BaSr2MgAg2 [#107]
functional: AM05
remark: doubtful: it includes the strain energy of another functional's geometry
ΔE_mix vs. P4/mmm Ba3MgAg2 and P4/mmm Sr3MgAg2: 2.665 meV atom⁻¹